DFT results

Crystal	Symmetry	Theory	Reflectivity at 450 nm [%]	Reflectivity at 550 nm [%]	Reflectivity at 633 nm [%]	Reflectivity at 650 nm [%]
SmCoIn₅	P4/mmm	DFT-r2SCAN	63	64	59	58
Mg₄Ag₃Sn	R3̄m	DFT-r2SCAN	79	79	77	77
Hf₂Pd₉Ga	P4/mmm	DFT-r2SCAN	62	61	59	59
BaAgAu₁₀	Pmmm	DFT-r2SCAN	48	55	57	58